DFT results

Pd5Al3 in I4/mmm / r2SCAN / mean energy of a set of vacancies: 0.58 eV